Computed values

MS-B86bl run on Ba3ZnAs2O (P4/mmm) finished: E_f = -1.3 eV/atom